Simulation summary

1. Ag2Cd (P63/mmc): PBEsol volume 18.7 Å³/atom